Simulation summary

1. Sc2NbVO7 in Cm: SOGGA (remark: doubtful: the cell and its end members may not have kept one structure) mixing enthalpy with respect to C2/m Sc₂V₂O₇ and C2/m Sc₂Nb₂O₇ -17.15 meV atom⁻¹